First-principles data

H2Li4O2Se (C2/m) | r2SCAN+D4 | V/N: 13 Å^3/atom